Computed values

[HSE06] a vacancy of S in free-standing monolayer MoS2 (2H) under 4% biaxial tension (remark: not checked against measurements): ΔHf for q = 0 with α-S as the reservoir = 3.43 eV, E_f (q = 0, Mo-rich) = 2.05 eV, E_f (q = 0, S-rich) = 3.43 eV
[HSE06] F_Se in free-standing monolayer 2H-MoSe2 (remark: a lower bound, as the guest's own compounds aren't counted; not checked against measurements): E_f (q = 0, Mo-rich, μ_F from F2 gas) = -1.67 eV, E_f (q = 0, Se-rich, μ_F from F2 gas) = -0.51 eV
[rev-vdW-DF2] vacancy of Se in free-standing monolayer WSe2 (2H) under 2% biaxial compression (remark: not checked against measurements): E_form of the neutral state, Se-rich limit (μ_Se = bulk Se) = 2.27 eV, E_f (q = 0, W-rich) = 1.55 eV, E_f (q = 0, Se-rich) = 2.27 eV
[HSE06] C on B's site beside an adatom of H in free-standing monolayer h-BN (remark: a lower bound, as the guest's own compounds aren't counted; not checked against measurements): E_form (neutral), B-rich, C from graphite and H from H2(g) = 3.12 eV, E_form (neutral), N-rich, C from graphite and H from H2(g) = 0.45 eV